Simulation summary

At the r2SCAN+rVV10 level, Zn(0001) on MgO(001) shows a spacing of 2.83 Å. According to r2SCAN+rVV10 with HSE06 band edges, δ-NbN(100) on rhombohedral AlF3(01-12) (remark: this method failed a lab check: a barrier's change between two metals on one substrate) has an electron barrier of 2.54 eV and a hole barrier of 8.20 eV. At the r2SCAN+rVV10 level, trigonal CdAs2O6(10-11) covered by CrB-type NiB(111) shows a shortest distance across of 1.32 Å and an interface dipole of -0.35 eV. At the r2SCAN+rVV10 with HSE06 band edges level, cubic BAs(110)/cubic AlP(110) shows a valence offset (film less substrate) of 1.11 eV and a conduction offset (film less substrate) of 0.60 eV. At the r2SCAN level, Nb3Ga on CdS(0001) shows an interface energy of -0.34 J/m². At the r2SCAN+rVV10 level, Au(111) on BeO(10−10) (remark: this method failed a lab check: a work of adhesion's change between two substrates) shows a work of separation of 0.60 J/m², a work of adhesion (at most twice the metal's surface energy) of 0.60 J/m² and a contact angle of 120 degrees. According to r2SCAN+rVV10 with HSE06 band edges, cubic NiAl(110) on monoclinic Sb2AsS2(20-1) (remark: this method failed a lab check: a barrier's change between two metals on one substrate) has an electron barrier of 0.52 eV and a hole barrier of 0.09 eV. At the HSE06 level, the Si0.75Ge0.25/Si(001) heterostructure with an interfacial Ge or Si atom replaced by Tl (1.69·10¹⁴ at./cm²) (remark: the alloy is an ordered stand-in) shows an energy relative to the main interface site (in place of Si, in the interior of Si) of 0.18 eV, an energy relative to the main interface site (in place of Si, in the first atomic layer of Si0.75Ge0.25) of 0.05 eV, an energy relative to the main interface site (in place of Si, in the second atomic layer of Si0.75Ge0.25) of 0.00 eV and an energy relative to the main interface site (in place of Si, in the interior of Si0.75Ge0.25) of -0.04 eV. According to r2SCAN with HSE06 band edges, Mo on Ga2AsP(110) (remark: this method failed a lab check: a barrier's change between two contacts on one III–V crystal; this method failed a lab check: a barrier's change between two nitrides or other such compounds on Si or Ge) has an electron barrier of 0.88 eV and a hole barrier of 0.93 eV. According to r2SCAN+rVV10, Cmcm Fe3Al2Si4(021) on Im-3m Ta(100) has a work of separation of 4.59 J/m², a shortest distance across of 2.40 Å and a contact potential of 1.00 eV. At the r2SCAN with HSE06 band edges level, Pt3Zn on O-terminated diamond(100) (remark: this method failed its lab check) shows an electron barrier of 2.35 eV and a hole barrier of 2.94 eV. According to r2SCAN, Se replacing Si at the interface between Si(001) and SiO2, model with interface roughness (1.69·10¹⁴ at./cm²) (remark: another sort of site lies lower; energies inside the oxide are probably several eV too high; a lone dopant may differ; an idealized interface; this method failed its lab check) has an energy relative to the main interface site (in place of Si, in the interior of Si) of 0.84 eV, an energy relative to the main interface site (in place of Si, in the sixth atomic layer of Si) of 0.92 eV, an energy relative to the main interface site (in place of Si, in the third atomic layer of Si) of 0.18 eV, an energy relative to the main interface site (in place of Si, in the first atomic layer of Si) of 0.88 eV, an energy relative to the main interface site (in place of Si, in the second atomic layer of Si) of 0.00 eV and an energy relative to the main interface site (in place of O, in the interface) of -1.40 eV. At the r2SCAN+rVV10 level, Pt(111) on corundum-type Al2O3(01−12) shows a spacing of 2.11 Å. At the r2SCAN+rVV10 level, P6222 NbGe2(10-10) on P-4m2 AlGaAs2(100) [zincblende (110)] (remark: this method failed a lab check: work of separation) shows a work of separation of 1.38 J/m². According to r2SCAN+rVV10, orthorhombic KAuO2(011) covered by tetragonal TlSe(110) has a work of separation of 0.28 J/m², a shortest distance across of 2.87 Å and an interface dipole of 0.18 eV. According to r2SCAN with HSE06 band edges, PdIn on AlGaAs2(001) (remark: this method failed a lab check: a barrier's change between two contacts on one III–V crystal; this method failed a lab check: a barrier's change between two nitrides or other such compounds on Si or Ge) has an electron barrier of 0.97 eV and a hole barrier of 0.77 eV. According to HSE06 + spin-orbit coupling, Ge0.90625Sn0.09375/Si0.5Ge0.5 on Ge(001) has an electron barrier from the first layer into the second of -0.282 eV, a hole barrier from the first layer into the second of 0.490 eV, a calculated first layer's gap of 0.459 eV and a calculated second layer's gap of 0.668 eV. According to r2SCAN+rVV10, monoclinic LaNbO4(010) covered by TiO2(101) [I4_1/amd] has a work of separation of 1.05 J/m², a shortest distance across of 1.98 Å and an interface dipole of 0.96 eV. At the r2SCAN+rVV10 level, Fm-3m LaS(100) on Pbcn Rh2S3(100) (remark: this method failed a lab check: work of separation) shows a work of separation of 2.05 J/m². According to r2SCAN, NiSi2 on c-BN(001) has an interface energy of 3.16 J/m². According to r2SCAN+rVV10, F-43m InP(111)B on I4122 CdAs2(100) has a work of separation of 1.07 J/m², a shortest distance across of 2.38 Å and an interface dipole of 0.60 eV. At the r2SCAN level, 4H-SiC with an amorphous Sn0.6Sr0.4O1.6 overlayer (remark: a learned potential made the glass) shows an insulator density of 5.198 g/cm³ and an insulator's optical permittivity of 3.402. According to r2SCAN+rVV10, cubic MgAg(110) covered by L12 VIr3(110) has a work of separation of 3.66 J/m², a shortest distance across of 2.64 Å and a contact potential of 0.55 eV. At the r2SCAN+rVV10 level, Fm-3m Mg2Si(110) on Fd-3m La2Zr2O7(110) shows a work of separation of 0.81 J/m², a shortest distance across of 1.95 Å and an interface dipole of 1.12 eV.